Computed values

Task: estimate the PET-OMat-S (machine-learned potential) result for Ge₃Sb₄ (Fd3̄m).
Answer: cell volume per atom 29 Å³/atom

Q: What does N12 give for Ti₃TaC (Pm3̄m)?
A: The K0 is 178 GPa.

Q: What does PET-MAD-S 1.6 (machine-learned potential) give for AlBAsSb (Pmm2)?
A: The ΔHf is 0.1 eV atom⁻¹.

Task: estimate the PET-OMat-S (machine-learned potential) result for MgV₂O₆ (C2/m).
Answer: lowest zone-center optical phonon frequency (negative if imaginary) 91.69 cm-1